1. fourth transition state in the aqueous cleavage of the Si-N bond of Si(NH2)2F-NHSiH3 (a cluster model of silicon nitride) by water (helped by acetic acid), 3 further explicit waters, etchant at 1 mol/L, associative path; at this point: Si-N breaks: ωB97M-V/SMD//B3LYP-D4 Si(central)–N(leaving) Wiberg index 0.19, q_IAO(central Si) 1.88 e, intrinsic atomic orbital (IAO) charge of the departing nitrogen -0.98 e
2. eighth transition state in the aqueous cleavage of the Si-N bond of Si(NH2)3-N(CH3)SiH3 (a cluster model of SiCN) by water (helped by H3PO4), 3 further explicit waters, etchant at 1 mol/L, associative path; at this point: H transfer: ωB97M-V/SMD//B3LYP-D4 Si(central)–N(leaving) Wiberg index 0.59, q_IAO(central Si) 1.73 e, intrinsic atomic orbital (IAO) charge of the departing nitrogen -0.92 e
3. fourth intermediate in the aqueous cleavage of the Si-N bond of Si(NH2)2(OH)-NHSiH3 (a cluster model of silicon nitride) by water (helped by H2PO4⁻), 3 further explicit waters, etchant at 1 mol/L, associative path; at this point: adduct: ωB97M-V/SMD//B3LYP-D4 Si(central)–N(leaving) Wiberg index 0.65, q_IAO(central Si) 1.75 e, intrinsic atomic orbital (IAO) charge of the departing nitrogen -1.19 e
4. third transition state in the aqueous cleavage of the Si-N bond of Si(OH)3-NHCH3 (a cluster model of SiCN) by water, 3 further explicit waters, in pure water, associative path; at this point: Si-N breaks: ωB97M-V/SMD//B3LYP-D4 Si(central)–N(leaving) Wiberg index 0.15, q_IAO(central Si) 1.91 e, intrinsic atomic orbital (IAO) charge of the departing nitrogen -0.66 e
5. first activated complex formed as HF breaks the Si–N bond of Si(NH2)2(OH)–NHSiH3 (a cluster mimicking silicon nitride) in aqueous medium, 3 further explicit waters, etchant at 1 mol/L, associative path; at this point: Si-O forms: ωB97M-V/SMD//B3LYP-D4 Si(central)–N(leaving) Wiberg index 0.77, q_IAO(central Si) 1.78 e, intrinsic atomic orbital (IAO) charge of the departing nitrogen -1.20 e, Si-O Wiberg bond order (forming bond) 0.19
6. second transition state in the aqueous cleavage of the Si-N bond of SiH-NH at a corner of the cage Si4(NH)6, whose other corners bear H (a cluster model of silicon nitride) by water (helped by H3PO4), 3 further explicit waters, etchant at 1 mol/L, associative path; at this point: Si-N breaks and H transfer: ωB97M-V/SMD//B3LYP-D4 Si(central)–N(leaving) Wiberg index 0.36, q_IAO(central Si) 1.48 e, intrinsic atomic orbital (IAO) charge of the departing nitrogen -0.96 e
7. fourth transition state in the aqueous cleavage of the Si-N bond of Si(NH2)3-NHSi(CH3)3 (a cluster model of SiCN) by acid hydrolysis with H3O⁺, 3 further explicit waters, etchant at 1 mol/L, associative path; at this point: H transfer: ωB97M-V/SMD//B3LYP-D4 Si(central)–N(leaving) Wiberg index 0.59, q_IAO(central Si) 1.75 e, intrinsic atomic orbital (IAO) charge of the departing nitrogen -1.01 e
8. first intermediate in the aqueous cleavage of the Si-N bond of SiCl(OH)2-NHSiH3 (a cluster model of nitride with leftover Cl) by acid hydrolysis with H3O⁺, 3 further explicit waters, etchant at 1 mol/L, associative path; at this point: adduct: ωB97M-V/SMD//B3LYP-D4 Si(central)–N(leaving) Wiberg index 0.46, q_IAO(central Si) 1.70 e, intrinsic atomic orbital (IAO) charge of the departing nitrogen -0.93 e
9. third transition state in the aqueous cleavage of the Si-N bond of Si(NHSiH3)(NH2)2-NH2 (a cluster model of silicon nitride) by HF with H3O⁺, 3 further explicit waters, etchant at 1 mol/L, its parts already together, associative path; at this point: 2 H transfers: ωB97M-V/SMD//B3LYP-D4 Si(central)–N(leaving) Wiberg index 0.68, q_IAO(central Si) 1.76 e, intrinsic atomic orbital (IAO) charge of the departing nitrogen -0.94 e
10. first transition state in the aqueous cleavage of the Si-N bond of Si(NH2)3-N(SiH3)2 (a cluster model of silicon nitride) by two HF, 3 further explicit waters, etchant at 1 mol/L, its parts already together, associative path; at this point: Si-F forms: ωB97M-V/SMD//B3LYP-D4 Si(central)–N(leaving) Wiberg index 0.76, q_IAO(central Si) 1.73 e, intrinsic atomic orbital (IAO) charge of the departing nitrogen -1.32 e, Si-F Wiberg bond order (forming bond) 0.11
11. second intermediate in the aqueous cleavage of the Si-N bond of Si(NHSiH3)2(OH)-NHSiH3 (a cluster model of silicon nitride) by HF with H3O⁺, 3 further explicit waters, etchant at 1 mol/L, its parts already together, associative path; at this point: adduct: ωB97M-V/SMD//B3LYP-D4 Si(central)–N(leaving) Wiberg index 0.47, q_IAO(central Si) 1.81 e, intrinsic atomic orbital (IAO) charge of the departing nitrogen -0.95 e, new-bond Si–F Wiberg index 0.48
12. second transition state in the aqueous cleavage of the Si-N bond of Si(OH)2-NH in the ring Si(OH)2NH(SiH2NH)3 (a cluster model of silicon nitride) by HF, 3 further explicit waters, etchant at 1 mol/L, associative path; at this point: Si-N breaks: ωB97M-V/SMD//B3LYP-D4 Si(central)–N(leaving) Wiberg index 0.21, q_IAO(central Si) 1.88 e, intrinsic atomic orbital (IAO) charge of the departing nitrogen -0.98 e